Task: estimate the r2SCAN on HSE06 geometries result for H_{i}–Mg_{Hf} in ferroelectric orthorhombic hafnium oxide (charge 0, spin 1/2, about C1 symmetry, nucleus: O with 1 Mg at 2.10 Å and 2 Hf at 2.24 to 2.27 Å, with the most spin) (remark: this charge is never the stable one; the electron may be partly the host's own).
Answer: ¹⁷O C_Q -12.9 MHz and Voronoi atomic spin population ρ 0.768 electrons